{"compound": "CdGaBO4", "space_group": "I-4, #82", "method": "r2SCAN meta-GGA", "calculated bandgap [eV]": 2.71}
{"compound": "CrRuO4", "space_group": "Cmmm", "method": "r2SCAN meta-GGA", "maximum local magnetic moment [μ_B]": 1.95, "saturation magnetization [T]": 0.03, "spin polarization ratio at the Fermi energy (absolute value) [%]": 64}
{"compound": "Re4P", "space_group": "P63/mmc, #194", "method": "DFT (PBE)", "ρ [g/cm^3]": 17.86, "formation energy with respect to competing phases [meV atom⁻¹]": 98, "cohesive energy [eV/atom]": 7.05, "total DOS at the Fermi energy [per eV per atom]": 0.73}
{"compound": "Ba2Sr(PO4)2", "space_group": "R-3m, #166", "method": "HSE06 hybrid DFT", "calculated minimum direct energy gap [eV]": 7.28}
{"compound": "K2NiIrO6", "space_group": "C2/m", "method": "r2SCAN+U", "ρ [g/cm^3]": 4.82, "formation energy with respect to competing phases [meV atom⁻¹]": 61}
{"compound": "NaCaSi4", "space_group": "I-4m2, #119", "method": "r2SCAN meta-GGA", "cell volume per atom [Å³/atom]": 19.9}
{"compound": "Ba2TmBiO6", "space_group": "C2/m, #12", "method": "DFT (PBE)", "cell volume per atom [Å³/atom]": 16.0}
{"compound": "lithium tetrafluoroborate", "space_group": "I41/amd, #141", "method": "r2SCAN meta-GGA", "calculated minimum direct energy gap [eV]": 10.12}
{"compound": "lanthanum copper oxytelluride", "space_group": "P4/nmm, #129", "method": "r2SCAN meta-GGA", "cell volume per atom [Å³/atom]": 20.5}
{"compound": "NaSr2LaTe4", "space_group": "P2/m, #10", "method": "r2SCAN meta-GGA", "ρ [g/cm^3]": 4.87, "formation energy with respect to competing phases [meV atom⁻¹]": 25, "cohesive energy [eV/atom]": 4.04}
{"compound": "CrSiO2F2", "space_group": "Cmcm, #63", "method": "r2SCAN+rVV10", "net magnetic moment μ [μ_B/atom]": 0.00}
{"compound": "Hf3Pt3Sb4", "space_group": "I-43d, #220", "method": "r2SCAN meta-GGA", "calculated bandgap [eV]": 0.98}
{"compound": "Pt3BrCl5", "space_group": "C2/m, #12", "method": "r2SCAN+rVV10", "ρ [g/cm^3]": 6.48, "cohesive energy [eV/atom]": 3.46}
{"compound": "SrBe2P2", "space_group": "I4/mmm, #139", "method": "r2SCAN+rVV10", "E_form [eV/atom]": -0.85}
{"compound": "Gd2MoO6", "space_group": "Ccce, #68", "method": "DFT (PBE)", "net magnetic moment μ [μ_B/atom]": 0.00}
{"compound": "CrTeO3", "space_group": "Pnma, #62", "method": "r2SCAN+U", "cell volume per atom [Å³/atom]": 13.2}